Task: estimate the PBEsol+SOC result for trigonal Ca₂DyO₃ (space group P-3m1, no. 164).
Answer: mean density of states in a window of roughly ±0.2 eV centred on EF 0.798 states/eV per atom, largest atomic spin magnetic moment 4.399 μ_B and maximum absolute local orbital moment 2.958 μ_B